Calculated properties

1. In0.9375Ga0.0625As/GaSb on In0.875Al0.125As(110): HSE06 with spin–orbit coupling electron barrier from In₀.₉₃₇₅Ga₀.₀₆₂₅As into GaSb 1.01 eV, hole barrier from In₀.₉₃₇₅Ga₀.₀₆₂₅As into GaSb -0.665 eV, computed band gap Eg of In₀.₉₃₇₅Ga₀.₀₆₂₅As 0.333 eV, computed band gap Eg of GaSb 0.674 eV
2. I-42d CuAlTe2(110) on I-42d AgInSe2(110): r2SCAN+rVV10 work of separation 1.05 J/m², minimum atom–atom distance between film and substrate 2.38 Å, dipole potential step across the interface -0.111 eV
3. Ta(110) on CaF2(110) (fluorite structure): r2SCAN+rVV10 (remark: this method failed a lab check: a work of adhesion's change between two substrates) work of separation 0.760 J/m², adhesion energy Wad (capped at twice the metal's surface energy) 0.765 J/m², wetting angle θ 137 deg
4. Ta3Mn3N (space group I41md), partner: MgO(001): r2SCAN+rVV10 work of adhesion Wad on MgO(001) (r2SCAN+rVV10) 0.97 J/m²
5. Fm3̄m Al(100)/C2/c Lu₂SiO₅(101̄) junction: r2SCAN+rVV10 (remark: this method failed a lab check: work of separation) work of separation 0.755 J/m²
6. Sc6Al2N (space group Fm-3m): r2SCAN meta-GGA (remark: the magnetic order is undecided) magnetic moment 0.09 μB/atom
7. R3̄m Bi₃Se₄(0001)/P3̄m1 SnS₂(0001) interface: r2SCAN+rVV10 with HSE06 band edges (remark: this method failed a lab check: a barrier's change between two metals on one substrate) n-type Schottky barrier height 0.239 eV, p-type Schottky barrier height 2.04 eV
8. I4/mcm CuAl2(101) on Pnnm RuSb2(010): r2SCAN+rVV10 (remark: this method failed a lab check: work of separation) work of separation 1.76 J/m²
9. Fm-3m CdF2(111) on R-3 NaBiO3(0001): r2SCAN+rVV10 work of separation 0.302 J/m², minimum atom–atom distance between film and substrate 2.29 Å, dipole potential step across the interface 0.691 eV
10. Pm3̄m HfIr₃(111)/4H SiC(112̄0) junction: r2SCAN+rVV10 (remark: this method failed a lab check: work of separation) work of separation 4.27 J/m²
11. Fd-3m NdMg2(110) on F-43m BP(110): r2SCAN+rVV10 with HSE06 band edges (remark: this method failed a lab check: a barrier's change between two metals on one substrate; 4f levels left out) n-type Schottky barrier height 1.31 eV, p-type Schottky barrier height 0.640 eV
12. Cs₃LiGe₉ (space group P4, tetragonal): r2SCAN meta-GGA cell volume per atom 38.2 Å3/atom
13. Pm3̄m TiIr₃(100)/Fm3̄m SrSe(100) junction: r2SCAN+rVV10 minimum atom–atom distance between film and substrate 2.69 Å, dipole potential step across the interface 2.52 eV
14. MgZnBe₆O₈ (space group I4̄m2, tetragonal): r2SCAN meta-GGA in-plane strain for the best match to the Ge(001) substrate without symmetry breaking 0.4 %, area of the smallest cell lattice-matched to germanium (001) to within 2% 32 Å², in-plane strain for the best simple symmetry-conserving match to the germanium (001) substrate 0.4 %, strain ε at the optimal simple lattice match with Ge(001) 0.4 %
15. amorphous SiO2/HfO2 with an oxide layer of 75% Al and 25% Ta: r2SCAN meta-GGA (remark: a learned potential made the glass) threshold voltage shift 0.077 V, additional thickness 2.30 Å, (E − E_crystalline oxide) per cation 0.328 eV
16. Zr₄InSi₄ (space group Immm, orthorhombic), (001) facet: r2SCAN meta-GGA work function φ 4.31 eV